Compound  Case  Functional  Remark  Result
amorphous In-Ga-Zn oxide (In:Ga:Zn = 4:2:3)  Zn atom (bonded to 5 O; 3.97 Å from the defect) at interstitial H (charge -1; as H on metal; nearest metals In at 2.0 Å, In at 2.0 Å, In at 2.3 Å, Zn at 3.0 Å and Zn at 3.0 Å)  LAK on r²SCAN geometries  such values missed their lab check; a learned potential made the glass; usually not the lowest form at this charge; includes a lasting rearrangement of the glass  zinc-67 quadrupolar coupling C_Q -18.2 MHz
amorphous In-Zn oxide (In:Zn = 1:5)  Zn atom (neighbours O at 1.93, 1.94, 1.95 and 2.09 Å; nearest metal Zn at 2.68 Å; 3.91 Å from the defect) at interstitial H (charge +1; as a hydroxyl; nearest metals Zn at 2.4 Å, Zn at 2.5 Å, Zn at 2.6 Å, Zn at 2.6 Å and Zn at 2.7 Å)  r2SCAN  such values missed their lab check; a learned potential made the glass; includes a lasting rearrangement of the glass  zinc-67 quadrupolar coupling C_Q 16.8 MHz; electric-field-gradient (EFG) asymmetry η 0.42
amorphous InGaZnO4  Zn atom (bonded to 4 O; 3.76 Å from the defect) at an O vacancy holding two H (charge +2; as one H on metal and a hydroxyl; the missing O was bonded to 1 Ga and 3 Zn; nearest metals Zn at 1.8 Å, Zn at 1.9 Å, Zn at 2.7 Å, Ga at 3.1 Å and In at 3.4 Å)  HSE06 on r²SCAN geometries  such values missed their lab check; a learned potential made the glass  zinc-67 quadrupolar coupling C_Q 29.6 MHz
amorphous InGaZnO_x (In/Ga/Zn molar ratio 1/2/1)  Zn atom (bonded to 5 O at 1.97 to 2.28 Å), quenched, defect-free, sample ID 2  LAK on r²SCAN geometries  such values missed their lab check; a learned potential made the glass  zinc-67 quadrupolar coupling C_Q 23.0 MHz
a-InZnO (In:Zn = 1:3)  Zn atom (bonded to 4 O; 3.80 Å from the defect) at interstitial H (charge +1; as a hydroxyl; nearest metals Zn at 2.5 Å, Zn at 2.5 Å, Zn at 2.6 Å, Zn at 2.6 Å and Zn at 2.6 Å)  r2SCAN  such values missed their lab check; a learned potential made the glass; includes a lasting rearrangement of the glass  zinc-67 quadrupolar coupling C_Q -9.9 MHz; electric-field-gradient (EFG) asymmetry η 0.74
amorphous InGaZnO_x (In/Ga/Zn molar ratio 1/1/2)  Zn atom (bonded to 4 O at 1.95 to 2.10 Å), quenched, defect-free, sample ID 6  r²SCAN with semicore states  such values missed their lab check; a learned potential made the glass  zinc-67 quadrupolar coupling C_Q 24.7 MHz
amorphous In-Ga-Zn oxide (In:Ga:Zn = 1:1:4)  Zn atom (bonded to 4 O at 1.94 to 2.07 Å), defect-free, quenched sample 1  r2SCAN  such values missed their lab check; a learned potential made the glass  zinc-67 quadrupolar coupling C_Q -21.2 MHz; electric-field-gradient (EFG) asymmetry η 0.65
amorphous InGaZnO_x (In/Ga/Zn molar ratio 1/3/2)  Zn atom (bonded to 5 O at 1.94 to 2.41 Å), quenched, defect-free, sample ID 5  HSE06 on r²SCAN geometries  such values missed their lab check; a learned potential made the glass  zinc-67 quadrupolar coupling C_Q 20.6 MHz
amorphous In-Ga-Zn oxide (In:Ga:Zn = 5:1:6)  Zn atom (bonded to 4 O; 3.81 Å from the defect) at an O vacancy holding one H (charge -1; as H on metal; the missing O was bonded to 2 In and 2 Zn; nearest metals Zn at 1.9 Å, In at 2.1 Å, In at 2.1 Å, Zn at 2.5 Å and In at 3.2 Å)  HSE06 on r²SCAN geometries  such values missed their lab check; a learned potential made the glass; it may ionize in a larger cell; metals trap two of the electrons, and in HSE06 such forms are almost never as stable as charge +1; the sign means little, as η is near 1  zinc-67 quadrupolar coupling C_Q -23.2 MHz
a-GaZnO (Ga:Zn = 1:5)  Zn atom (bonded to 4 O at 1.94 to 2.04 Å), quenched, defect-free, sample ID 1  r2SCAN  such values missed their lab check; a learned potential made the glass  zinc-67 quadrupolar coupling C_Q 12.8 MHz; electric-field-gradient (EFG) asymmetry η 0.84
amorphous InGaZnO_x (In/Ga/Zn molar ratio 1/3/6)  Zn atom (bonded to 4 O; to 6 O without the defect; 3.44 Å from the defect) at an O vacancy holding one H (charge -1; as H on metal; the missing O was bonded to 2 In, 1 Ga and 1 Zn; nearest metals In at 2.0 Å, Zn at 2.0 Å, Ga at 2.5 Å, In at 2.6 Å and Zn at 3.1 Å)  HSE06 on r²SCAN geometries  such values missed their lab check; a learned potential made the glass; the structure isn't a minimum in HSE06; metals trap two of the electrons, and in HSE06 such forms are almost never as stable as charge +1; includes a lasting rearrangement of the glass  zinc-67 quadrupolar coupling C_Q -17.4 MHz
amorphous InGaZnO_x (In/Ga/Zn molar ratio 2/1/1)  Zn atom (bonded to 4 O; 1.97 Å from the defect) at an O vacancy (charge 0; the missing O was bonded to 1 In, 1 Ga and 1 Zn; nearest metals Ga at 1.5 Å, In at 1.7 Å, Zn at 2.0 Å, Ga at 3.1 Å and Zn at 3.5 Å)  r2SCAN  such values missed their lab check; a learned potential made the glass  zinc-67 quadrupolar coupling C_Q -21.0 MHz; electric-field-gradient (EFG) asymmetry η 0.60